{"formula": "Al2ZrO5", "sg": "Cmcm", "xc": "optB86b-vdW", "calculated VBM–CBM gap [eV]": 4.9}
{"formula": "Nb2Rh(101) slab", "sg": "I4/mcm", "case": "6.0 Å thick film", "xc": "r²SCAN", "work function [eV]": 4.3}
{"formula": "Sc2AlSi2", "sg": "P4/mbm", "xc": "GGA-PBEsol", "volume per atom [Å^3/atom]": 17}
{"formula": "K2PdSe2", "sg": "Cmc21", "xc": "GGA-PBEsol", "incompressibility [GPa]": 30}
{"formula": "AlSCl", "sg": "P21/m", "case": "neutral Cl interstitial, 48-atom cell", "xc": "r2SCAN+D3(BJ)-ATM", "remark": "doubtful", "net μ_spin per cell [μ_B]": 0.000, "maximum site-projected spin moment [μ_B]": 0.000}
{"formula": "Ca2ZnGa6(110) slab", "sg": "C2/m", "case": "5.0 Å thick film", "xc": "r2SCAN+D3(BJ)", "remark": "doubtful: it includes the strain energy of another functional's geometry", "surface energy γ [J m-2]": 0.9}
{"formula": "Zr2PdNi3In2", "sg": "P-4m2", "case": "Ti_Zr defect, 1/8 substitution", "xc": "r²SCAN", "mean density of states in a window of roughly ±0.4 eV centred on EF [states/eV per atom]": 0.675}
{"formula": "Zr5NbC6", "sg": "C2/m", "case": "N_C defect (site 2 of 2), 1/18 substitution", "xc": "SevenNet-l3i5 (machine-learned potential)", "energy of substitution [eV]": -1.8}
{"formula": "delafossite AgAlO2", "sg": "R-3m", "case": "P_Al defect, 1/7 substitution", "xc": "WC", "remark": "doubtful: it includes the strain energy of another functional's geometry", "energy of substitution [eV]": 4.9}
{"formula": "PdTl2Cl6", "sg": "Fm-3m", "xc": "MGGAC", "CBM effective mass [m₀]": 0.84}
{"formula": "BSe", "sg": "R3m", "case": "two-dimensional (2D) nanosheet, N = 2 layers", "xc": "TASK", "ionization potential [eV]": 5.4}
{"formula": "Ba2CoB2O6", "sg": "C2/m", "case": "(100) surface, 12.5 Å film", "xc": "HSE", "remark": "not the ground state", "ionization potential [eV]": 4.6}